According to DFT (r2SCAN), Pt2RhGe4 in R-3m has an electric field gradient Vzz at Pt of -12.6 ×10²¹ V/m² and an EFG asymmetry parameter η at the Pt site of 0.00.
At the hybrid DFT (HSE06) level, Pd on Ti's site in amorphous TiO2 (remark: this method missed its lab check; a learned potential made the glass) shows a spread (1σ) across sites of the vertical defect level above Ev for charge -4 to -3 of 0.57 eV.
At the hybrid DFT (HSE06) level, Ba5P3 in C2/m shows a calculated smallest direct gap of 0.31 eV.
At the DFT (r2SCAN) level, In4IrNiY2 in Amm2 shows an electric field gradient Vzz at Ir of 6.70 ×10²¹ V/m² and an EFG asymmetry parameter η at the Ir site of 0.79.
According to r²SCAN + spin-orbit coupling, IrCoMnNb in Pmmm has a μ_orb of Ir (spins ∥ b) of 0.016 Bohr magnetons.
According to DFT (r2SCAN), BaAu2S4O16 in C2/m (at a temperature of 300 K) has a phonon thermal conductivity (κph) of 1.8 W/m·K, a lattice thermal conductivity κ_pure of isotopically pure material of 1.8 W/m·K, a κ_lat (grain size 100 nm) of 1.6 W/m·K, a lattice heat diffusivity of 1.1 mm²/s and a specific-heat-weighted anharmonic phonon linewidth in percent of frequency of 1.8.
At the DD-RSH-CAM level, H_i in BiPdLa in F-43m shows a charge-state transition level (-1/0) referenced to the VBM of 0.00 eV and a charge-state transition level (-1/0) under the CBM of 0.26 eV.
According to r²SCAN with HSE06 band edges, Gd_Hg in HgMg3O4 in Cmmm (chemical potentials set by the host's decomposition products) (remark: further charges may be stable) has a defect formation energy with EF halfway between the VBM and CBM of 0.18 eV.